Simulation summary

With r2SCAN meta-GGA, we obtain for Ag2P3 (space group C2/m, no. 12) an electron density-of-states effective mass of 0.38 m_0, an effective density of states for electrons at room temperature of 5.9e+18 per cm³, an E_CB2 − E_CB1 of 0.35 eV, a hole effective mass mh* of 0.69 m_0, a m*_DOS,h of 1.1 m_0 and a Nv at room temperature of 3.1e+19 per cm³.